Crystal; Case; Functional; Remark; Cu 2p3/2 XPS peak position on a Fermi-referenced binding-energy scale calibrated with one measured line [eV]; ΔEB(Cu 2p3/2) relative to the substrate line [eV]
bare Cu(111) surface; "surface Cu atom (bonded to H and 9 Cu, and to Si of the adsorbate; level with the adsorbate-free surface's top heavy atom; one of 2 alike) beside intact adsorbed Si2H6, coverage 1.14 per nm²"; RPBE ΔSCF on r2SCAN+rVV10 geometries; "its lab check passed, but had no case like this; partly dissociated, with a bond stretched by over 18%; at best metastable, as a reacted form is lower"; 933.23; 0.42